Calculated properties

Cs$_{2}$Cd(SeO$_{3}$)$_{2}$ [R$\bar{3}$m, #166]
functional: r2SCAN with independent particles and HSE06's gap, where absorption reaches 1 per μm
remark: by direct transitions alone, 0.44 eV above the indirect gap
photon energy at which absorption reaches 1 per μm: 5.76 eV

NaSbO$_{2}$ [C2/c, #15]
functional: r2SCAN with independent particles and HSE06's gap, where absorption reaches 1 per μm
remark: by direct transitions alone, 0.41 eV above the indirect gap
photon energy at which absorption reaches 1 per μm: 2.73 eV

Sr$_{3}$Ca$_{2}$SnS$_{6}$ [P1, #1], gap: HSE06, wavelength: 589, thickness: 500
functional: r2SCAN with independent particles and HSE06's gap, where absorption reaches 1 per μm
remark: by direct transitions alone, 0.27 eV above the indirect gap
photon energy at which absorption reaches 1 per μm: 2.75 eV

Mo$_{2}$CF$_{2}$ [P$\bar{3}$m1, #164]
functional: an independent-particle absorption spectrum (r2SCAN, shifted to HSE06's gap)
remark: by direct transitions alone, 0.09 eV above the indirect gap
photon energy at which absorption reaches 1 per μm: 0.91 eV